HSE06 gives an yttrium-for-aluminum substitution paired with a calcium-for-aluminum substitution in w-aluminum nitride (charge +1, spin 1, about Cs symmetry, nucleus: N with 4 Al at 1.86 to 1.90 Å, 2.79 Å from the atom with the most spin, mean of 2 alike) (remark: the sign means little, as η is near 1) a ¹⁴N nuclear quadrupole coupling constant of 0.14 MHz and an asymmetry of the EFG tensor of 0.92.
rev-vdW-DF2 predicts that the band of the Hf-O stretch of OH bonded to Hf (one mode per cell) at the reacting site before the step O-H* + TaCl5 → O-TaCl4* + HCl on hydroxylated m-HfO₂(1̄11) surface (OH coverage: 2.3 nm⁻² terminal, 2.3 nm⁻² bridging) (cell area 1.3 nm²) (remark: such values missed their lab check in r2SCAN+rVV10; less sure, as it couples to atoms that were held) has a harmonic frequency of 517 cm⁻¹.
PBE0-D3(BJ)//ωB97X-D3(BJ) gives the pyridine⁺ + Mo(CO)₄ + 2 e⁻ channel of gas-phase electron-impact ionization of Mo(CO)₄(py) (py: pyridine) (remark: not checked against measurements) a 0 K thermochemical limit for the reaction of 10.40 eV.
PBEsol on HSE06 geometries predicts that interstitial H (charge -1; 4.5 Å into the Al0.25Ga0.75N from the interface at the N face (000-1) of Al0.25Ga0.75N; nearest its centre are H at 0.0 Å, Al at 1.7 Å and Al at 1.8 Å) in a stack of SiO₂ on polar-face Al₀.₂₅Ga₀.₇₅N (remark: atoms' shifts narrowly missed their lab check; one small model of the interface) has a defect-induced initial-state ΔE_B(Ga 2p) for one atom at a distance of 3.7 Å from the defect center of -0.42 eV.
HSE06-D3(BJ)//r2SCAN+rVV10 predicts that the reaction Hf* + 4 F* + 3 NH3(g) → Hf vacancy + HfF(NH2)3(g) + 3 HF(g) at a top Hf atom (originally bonded to 6 F; already out on the surface, 6.3 Å from its lattice site) on fluorinated (1̄11)-oriented slab of monoclinic HfO₂ with 18.3 × 10¹⁴ fluorine atoms per cm² (rebuilt surface geometry, in-plane cell area 1.31 nm²) (remark: r2SCAN+rVV10 missed its lab check on which materials etch; the surface has many rebuilt forms, and lower ones may exist; the surface is metastable, as it has a lower form) has an overall reaction energy per atom removed of 5.91 eV.
ωB97M-V/SMD//B3LYP-D4 gives the F⁻-induced scission of the Ge–O bond of GeF₃-OSi(OH)₃ (a model cluster for Ge silicate) in water (associative pathway, 3 additional explicit waters, etchant concentration 1 mol/L) (remark: this method missed its lab check; the change with temperature is unreliable) an activation free energy at 80 °C (largest rise from the reactants or any earlier minimum) of 37.9 kJ/mol and a common logarithm of the transition-state theory (TST) rate per bond per second in 1 molar etchant at 80 °C of 7.3.
r2SCAN on HSE06 geometries gives a hydrogen interstitial defect paired with a zirconium-for-aluminum substitution in α-aluminum oxide [R3̄c] (charge +1, spin 1/2, about C1 symmetry, nucleus: O with 4 Al at 1.88 to 1.99 Å and 1 H at 2.15 Å, 2.15 Å from the atom with the most spin) (remark: this charge is never the stable one) a nuclear quadrupole coupling constant of ¹⁷O of 2.02 MHz and a Voronoi atomic spin population ρ of 0.032 electrons.
transition-state theory on PBEsol gives a single O adatom on Rh(110) (remark: the same calculation in r2SCAN+rVV10 missed its lab check on barriers) a single-path hopping rate in the most favorable direction at 25 °C of 110 s⁻¹, a single-path hopping rate in the most favorable direction at 100 °C of 17000 s⁻¹, a single-path hopping rate in the most favorable direction at 250 °C of 5.2e+06 s⁻¹ and a single-path hopping rate in the most favorable direction at 400 °C of 1.3e+08 s⁻¹.